Simulation summary

With PBE0, we obtain for orthorhombic In2SiO5 (Pnnm) a theoretical least direct gap of 4.76 eV, a density of 4.90 g/cm³ and an energy above competing phases of 53 meV/atom.